Simulation summary

Within HSE06+D3(BJ), BiSb3Se6 (space group Pm) is found to have a computed electronic band gap of 0.5 eV.
Within HISS, Mg2Cd3S5 (space group Imm2) is found to have a computed electronic band gap of 3.2 eV.
HfPtSi (space group Imm2) was studied in PET-OMAD-S (machine-learned potential) (remark: without LO-TO splitting), where its highest phonon wavenumber at q = 0 (without LO–TO splitting) equals 404 cm-1.
Within vdW-DF-cx, TaPtGe (space group P21/m) is found to have a heat of formation of -0.4 eV per atom.
Within r²SCAN, V3GaO8 (space group Cm) (-1.2% [010] uniaxial strain) is found to have a lowest zone-centre optic mode frequency (negative when imaginary) of 70.34 cm-1.
Within r²SCAN, WMo2Cr (space group F-43m) (-1.5% biaxial strain parallel to (001)) is found to have an energy difference ΔE with respect to the unstrained lattice of 12.13 meV atom⁻¹ and a mean in-plane stress (negative in compression) of -9.259 GPa.
Within GGA-PBEsol, MgCd2Zn2Se5 (space group Imm2) is found to have a volume of 25 Å³ per atom.
Within r²SCAN, NbPtGa (space group F-43m) is found to have a volume of 18 Å³ per atom.